Simulation summary

formula & case & method & remark & result \\
\hline
clean TiN(100) surface & reaction TiCl4 → TiCl3* + Cl* at a full inhibitor layer of acetic acid (bound by AcOH → C2H3O2* + ½ H2; 5.6 per nm²), less one molecule per cell,, 1.78 nm² supercell & r2SCAN+rVV10 & not checked against measurements & reaction energy to the adsorbed products, relative to the separated reactants -1.59 eV \\
the reaction MoO2Cl2* + H* → MoO2Cl* + HCl* on Mo(110) & - & r2SCAN+rVV10//rev-vdW-DF2 & the same calculation in rev-vdW-DF2 missed its lab check; probably too high; only an estimate, as no saddle converged & ΔE‡ from the separately adsorbed reactants 2.67 eV \\